Simulation summary

1. B on C's site near the interface of SiO2 on the polar faces of 4H-SiC, 1.3 Å into the 4H-SiC from interface 1, the Si face, (0001), of 4H-SiC against SiO2, at a site bonded to 4 Si: HISS (remark: one site in one model; the same calculation in HSE06 missed its lab check) transition level above valence band of 4H-SiC (0/-1) 0.91 eV